Calculated properties

According to r2SCAN+rVV10, the clean Au(111) surface after uptake of 1.1 F atoms/nm² (0.87 nm² cell) (remark: from a provisional projection) has a mean ICOHP per F–Au bond for F adsorbed in an fcc hollow and coordinated to 3 Au of -0.79 eV and an average F-Au bond order (ICOBI) for added F at an fcc hollow site bonded to 3 Au of 0.11.
According to r2SCAN on r2SCAN+rVV10 geometries, one H2 molecule in Zr2Al2O7 in the amorphous state (at one cell's lowest site, centred 2.38 Å from the nearest atom of the undisturbed glass, closest contact H to O 2.11 Å) (remark: not checked against measurements; a learned potential made the glass; for the intact gas, which may also react with the glass) has an incorporation energy relative to the isolated gas species (negative if bound) of 0.24 eV.
At the rev-vdW-DF2 level, MoI4/Mo3Si(110) (Si termination, N(CH3)2 precoverage 3.7 nm⁻²) (1.35 nm² cell) (remark: the layer rearranges into a higher form than its reference, and a lower one may exist; the search may have missed a lower arrangement of the layer) shows a net Bader charge of the adsorbate of -0.77 e, an adsorption-induced work function shift Δφ of 1.22 eV and a highest adsorbate normal-mode frequency (harmonic approximation) of 237 cm^-1.
According to r2SCAN with HSE06 band edges, ruthenium in an interstitial position (Ru_{i}) in silicon carbodiimide nitride in Aea2 (remark: a lower state may be missing; less sure for a partly filled d or f shell; a charge may not be stable; an unsure finite-size correction; the carriers may be the host's own; the host's gap may be too narrow) has a (3+/2+) defect level above the top of the valence band of 0.21 eV and a (3+/2+) defect level below the bottom of the conduction band of 5.56 eV.
According to PBE0-D3(BJ)/SMD//B3LYP-D4, the oxidation by aqueous H2O2 of the Si–Si bond in silicon modeled as a Si(OH)3–Si(SiH3)3 cluster (3 further explicit waters, etchant at 1 mol/L, an alternative to the lowest path found, multistep oxidation) (remark: this method missed its lab check) has an effective activation Gibbs energy at 25 °C (maximum rise above the lowest preceding minimum, reactants included) of 79.5 kJ/mol.
At the DFT (r2SCAN) level, Ag on Si's site at the 90° Shockley partial in silicon in Fd-3m (Burgers vector 1/6⟨112⟩, line along ⟨110⟩, glide plane (111), core structure: glide set, with the double-period reconstruction, one defect per 15.4 Å of line) shows a dNN(Ag) at the dislocation core, q = -1 of 2.39 Å, a Loewdin partial charge of the silver atom at the dislocation core, for overall defect charge -1 of 0.74 e, a lowest-energy site to core center distance (q = -1) of 0.9 Å and an excess Voronoi cell volume in the defect-free core at its preferred segregation site (charge state -1) of 2.3 %.
According to r2SCAN+rVV10, the band of the symmetric N-H stretch of hydrogen-bonded NH2 bonded to Si (one mode per cell) at the reacting site after the step N-H* + HfCl4 → N-HfCl3* + HCl on NH2/NH-terminated amorphous Si3N4 (4.3 NH2/nm², 4.3 NH/nm²) (1.2 nm² cell) (remark: such values missed their lab check in r2SCAN+rVV10; one small patch, and a learned potential made the glass; the product may have lower forms) has a wave number (harmonic) of 3494 cm^-1 and a harmonic wavenumber ν̃ of the deuterated analogue (D instead of H) of 2530 cm^-1.
According to hybrid DFT (HSE06), substitutional barium on the gallium site (BaGa) in alpha-gallium oxide (remark: this charge state isn't settled) has a nearest-neighbor Ba-O distance (charge state -1) of 2.28 Å and a displacement of Ba from the lattice site in charge state -1 of 0.56 Å.
At the DD-PBE0 on HSE06 geometries level, Al on Si's site next to B on Si's site in 3C-SiC in F-43m (3C polytype, charge -1, spin 1/2, about Cs symmetry, nucleus: C with 4 Si at 1.88 to 1.89 Å, 2.97 Å from the atom with the most spin, mean of 2 alike) shows a carbon-13 contact hyperfine coupling of 6.14 MHz, a dipolar ¹³C hyperfine coupling constant T (A∥ = a_iso + 2T) of 4.40 MHz and a net spin within the atom's Voronoi cell of 0.039 electrons.
According to DFT (r2SCAN), substitutional ruthenium on the gallium site (RuGa) in ordered Ga0.25Al0.75P in P-43m (an ordered alloy) (remark: the spin is unsure) has an unpaired electron number in the q = +1 state of 0.0, an unpaired electron number in the q = 0 state of 1, an unpaired electron number in the q = -1 state of 2, an unpaired electron number in the q = -2 state of 3, an on-site magnetic moment of Ru in the 0 charge state, integrated over the PAW sphere of 0.52 μB and an on-site magnetic moment of Ru in the -1 charge state, integrated over the PAW sphere of 1.07 μB.
According to rev-vdW-DF2, an ordered monolayer of the phosphonic acid C4H11O3P (R-PO(OH)2 → RPO3* + H2, R = butyl) on bare NiAl(110) (4.33 molecules per nm², 1 per cell) (remark: this kind of calculation missed its lab check) has a monolayer thickness d between the uppermost atoms of the uncoated substrate and of the molecules, neglecting H of 6.7 Å.
At the PBEsol on HSE06 geometries level, the calcium-nitrogen pair (CaHf–NO) in monoclinic hafnium oxide (charge 0, spin 1/2, on the O site with 3 Hf at a mean 2.08 Å, about C1 symmetry, nucleus: O with 3 Hf at 2.02 to 2.12 Å, 2.61 Å from the atom with the most spin) shows a Fermi contact hyperfine coupling a_iso of ¹⁷O of -3.44 MHz, a ¹⁷O anisotropic HFCC A_aniso (A∥ = A_iso + 2A_aniso) of -2.90 MHz, a ¹⁷O nuclear quadrupole coupling e²Qq/h of 0.49 MHz and a net spin within the atom's Voronoi cell of 0.018 electrons.